Calculated properties

When the gallium aluminum phosphide GaAlP2 in Cm (ordered Cm structure with 50% unlike-atom pairs) is calculated with PBEsol, the formation energy from the elements is -0.48 eV per atom.
When Mn3NiSb3As5 in Pm is calculated with PET-OMat-S (machine-learned potential) (remark: not the ground state), the formation energy from the elements is -0.12 eV per atom.
When the cesium lithium gallium iodide Cs2LiGaI6 in P4/mmm is calculated with PET-MAD-S 1.6 (machine-learned potential), the formation energy from the elements is -1.29 eV per atom.
We ran PW91 on the barium strontium hafnium oxide Ba2SrHf3O9 in P4/mmm and found that its formation energy from the elements is -3.53 eV per atom.
We ran PET-OMat-S+D3(BJ) (machine-learned potential) on Al2AsSb in R3m and found that its formation energy from the elements is -0.20 eV per atom.
We ran LDA on B2NP in Amm2 (remark: doubtful: it includes the strain energy of another functional's geometry) and found that its formation energy from the elements is -0.35 eV per atom.
When the copper tin zinc oxide CuSnZn2O4 in C2/m is calculated with SevenNet-l3i5 (machine-learned potential), the formation energy from the elements is -1.08 eV per atom.
When Y2Sc3N5 in R-3m is calculated with PBEsol, the formation energy from the elements is -1.96 eV per atom.